Simulation summary

## monoclinic HfO2 (No. 14), tin–tungsten complex (SnHf–WHf), charge -1, spin 1/2, about C1 symmetry, nucleus: O with 3 Hf at 2.09 to 2.20 Å and 1 Sn at 2.39 Å, 4.11 Å from the atom with the most spin
r²SCAN on HSE06 geometries results
remark: this charge is never the stable one; may be spin-contaminated
quadrupolar coupling constant χ of oxygen-17: -1.21 MHz
N↑ − N↓ in the atom's Voronoi cell: -0.045 electrons

## wurtzite AlN with 16.7% Ca and 16.7% Zr on the cation sublattice, (0001) film at -1% biaxial strain, one quasi-random Al32Ca8Zr8N48 cell, uniform polarization reversal through the layered hexagonal structure
r²SCAN results
remark: the same calculation in r2SCAN+rVV10 missed its lab check; real films switch at far lower fields
intrinsic Ec from the steepest slope of the path (forward): 31.0 MV/cm
backward intrinsic coercive field (maximum-slope estimate from the switching path): 33.4 MV/cm